Computed values

We ran r2SCAN+rVV10 on the (001) surface plane of Sr2Bi3 in Pnna, No. 52 (13.1 Å film) (remark: doubtful: it includes the strain energy of another functional's geometry) and found that its γ_surf is 0.76 J m-2.
When the (100) surface plane of Sc2Mn2Ga2C in C2/m, No. 12 (4.3 Å film) is calculated with MACE-MPA-0 (machine-learned potential), the γ_surf is 1.71 J m-2.